Task: estimate the RPBE on r²SCAN geometries result for Nb dissolved in molybdenum disilicide (MoSi2) [No. 139] (chemical potentials bounded by the elemental phases or spontaneous vacancy formation, competing compounds not considered) (remark: the same calculation in r2SCAN missed its lab check; may not be converged with the cell's size; this route is in doubt).
Answer: equilibrium activation energy Q for diffusion via Mo vacancies in the Mo-rich limit, measured from its lowest-energy site 9.42 eV and Q (V_Mo mechanism, equilibrium, Si-rich, from the most stable site) 8.03 eV

Task: estimate the optB86b-vdW on r²SCAN geometries result for Sb dissolved in trimolybdenum silicide (Mo3Si) [No. 223] (chemical potentials bounded by the elemental phases or spontaneous vacancy formation, competing compounds not considered) (remark: the same calculation in r2SCAN missed its lab check; this route is in doubt).
Answer: equilibrium activation energy Q for diffusion via Mo vacancies in the Mo-rich limit, measured from its lowest-energy site 6.30 eV and Q (V_Mo mechanism, equilibrium, Si-rich, from the most stable site) 4.27 eV

Task: estimate the optB86b-vdW on r²SCAN geometries result for dissolved Zn in MoP [P-6m2] (rich limits set by the pure elements or spontaneous vacancies, ignoring other compounds) (remark: the same calculation in r2SCAN missed its lab check; this route is in doubt).
Answer: equilibrium activation energy Q for diffusion via Mo vacancies in the Mo-rich limit, measured from its lowest-energy site 7.87 eV and Q (V_Mo mechanism, equilibrium, P-rich, from the most stable site) 4.45 eV